DFT results

When the Co-V-Al compound CoVAl [I4mm] (on the lattice of CoFeAl) is calculated with PBEsol+DMFT, the largest screened d-shell local moment in the paramagnetic phase is 0.244 μB, the maximum short-time (τ = 0) d-shell moment is 1.893 μB and the mass enhancement m*/m is 1.384. We ran PBEsol+DMFT on the Ta-Ti compound TaTi [P4/nmm] and found that its largest screened d-shell local moment in the paramagnetic phase is 0.313 μB, its maximum short-time (τ = 0) d-shell moment is 1.662 μB and its mass enhancement m*/m is 1.173. We ran PBEsol+DMFT on the W-Co-Pt-Cu compound W2CoPt4Cu [P4/mmm] and found that its largest screened d-shell local moment in the paramagnetic phase is 0.680 μB, its maximum short-time (τ = 0) d-shell moment is 1.575 μB and its mass enhancement m*/m is 1.262. We ran PBEsol+DMFT on ScTiPbN [P63mc] and found that its largest screened d-shell local moment in the paramagnetic phase is 0.181 μB, its maximum short-time (τ = 0) d-shell moment is 1.577 μB and its mass enhancement m*/m is 1.165. When R-phase BiFeO3 is calculated with PBEsol+DMFT, the largest screened d-shell local moment in the paramagnetic phase is 4.686 μB and the maximum short-time (τ = 0) d-shell moment is 4.715 μB. We ran PBEsol+DMFT on Pd3SeS5 [R3] (-1% biaxial strain in the (0001) plane) and found that its largest screened d-shell local moment in the paramagnetic phase is 0.012 μB, its maximum short-time (τ = 0) d-shell moment is 1.002 μB and its mass enhancement m*/m is 1.038. We ran PBEsol+DMFT on the silver nickel iodide AgNiI4 [C2] (+1.5% shear strain between [010] and [100]) and found that its largest screened d-shell local moment in the paramagnetic phase is 0.461 μB, its maximum short-time (τ = 0) d-shell moment is 1.053 μB and its mass enhancement m*/m is 1.409. We ran PBEsol+DMFT on full-Heusler ZrCo2Ga [Fm-3m] (+1% biaxial strain in the (001) plane) and found that its largest screened d-shell local moment in the paramagnetic phase is 0.407 μB, its maximum short-time (τ = 0) d-shell moment is 1.445 μB and its mass enhancement m*/m is 1.785. We ran PBEsol+DMFT on the Hf-Pd-Co compound HfPd2Co [P4/mmm] and found that its largest screened d-shell local moment in the paramagnetic phase is 0.598 μB, its maximum short-time (τ = 0) d-shell moment is 1.468 μB and its mass enhancement m*/m is 1.793. We ran PBEsol+DMFT on BiGa2FeO6 [R3] (remark: not the ground state) and found that its largest screened d-shell local moment in the paramagnetic phase is 4.746 μB and its maximum short-time (τ = 0) d-shell moment is 4.769 μB. We ran PBEsol+DMFT on WMo2NbO8 [P2/m] (on the lattice of WMo2VO8) and found that its largest screened d-shell local moment in the paramagnetic phase is 0.385 μB, its maximum short-time (τ = 0) d-shell moment is 1.696 μB and its mass enhancement m*/m is 1.298. We ran PBEsol+DMFT on V2TiSe4Te2 [P-6m2] and found that its largest screened d-shell local moment in the paramagnetic phase is 0.684 μB, its maximum short-time (τ = 0) d-shell moment is 1.914 μB and its mass enhancement m*/m is 1.648. We ran PBEsol+DMFT on MnTe2 [Pnnm] and found that its largest screened d-shell local moment in the paramagnetic phase is 1.303 μB, its maximum short-time (τ = 0) d-shell moment is 2.204 μB and its mass enhancement m*/m is 3.248. We ran PBEsol+DMFT on CaCrO2 [P4/mmm] (on the lattice of CaCuO2) and found that its largest screened d-shell local moment in the paramagnetic phase is 3.725 μB and its maximum short-time (τ = 0) d-shell moment is 3.814 μB. We ran PBEsol+DMFT on the barium nickel silver oxide Ba4NiAgO8 [Cmmm] and found that its largest screened d-shell local moment in the paramagnetic phase is 0.106 μB, its maximum short-time (τ = 0) d-shell moment is 1.208 μB and its mass enhancement m*/m is 1.126. When the Fe-Mn compound Fe2Mn5 [Immm] is calculated with PBEsol+DMFT, the largest screened d-shell local moment in the paramagnetic phase is 0.665 μB, the maximum short-time (τ = 0) d-shell moment is 2.143 μB and the mass enhancement m*/m is 1.834. We ran PBEsol+DMFT on the Fe-Ga-In compound Fe5GaIn2 [P4/mmm] and found that its largest screened d-shell local moment in the paramagnetic phase is 2.609 μB and its maximum short-time (τ = 0) d-shell moment is 2.793 μB. We ran PBEsol+DMFT on the Co-Pd compound CoPd2 [Cmcm] and found that its largest screened d-shell local moment in the paramagnetic phase is 1.873 μB and its maximum short-time (τ = 0) d-shell moment is 1.984 μB. We ran PBEsol+DMFT on the calcium rhodium oxide Ca2RhO4 [I4/mmm] and found that its largest screened d-shell local moment in the paramagnetic phase is 0.388 μB, its maximum short-time (τ = 0) d-shell moment is 1.360 μB and its mass enhancement m*/m is 1.438. We ran PBEsol+DMFT on Fe4Pd3Ni [I4/mmm] (-1.6% biaxial strain in the (001) plane) and found that its largest screened d-shell local moment in the paramagnetic phase is 2.528 μB and its maximum short-time (τ = 0) d-shell moment is 2.758 μB. We ran PBEsol+DMFT on TiSn3SSe7 [Pm] and found that its largest screened d-shell local moment in the paramagnetic phase is 0.030 μB, its maximum short-time (τ = 0) d-shell moment is 1.434 μB and its mass enhancement m*/m is 1.014. We ran PBEsol+DMFT on Mn2CrGeS6 [R3] (+4.5% uniaxial strain along [0001]) and found that its largest screened d-shell local moment in the paramagnetic phase is 2.896 μB and its maximum short-time (τ = 0) d-shell moment is 3.185 μB. We ran PBEsol+DMFT on La2TiZnAs2O2 [P-4m2] (+0.75% uniaxial strain along [100]) and found that its largest screened d-shell local moment in the paramagnetic phase is 0.477 μB, its maximum short-time (τ = 0) d-shell moment is 1.696 μB and its mass enhancement m*/m is 1.346. We ran PBEsol+DMFT on the Fe-Pd-Ni compound Fe2PdNi9 [P4/mmm] and found that its largest screened d-shell local moment in the paramagnetic phase is 2.512 μB and its maximum short-time (τ = 0) d-shell moment is 2.740 μB.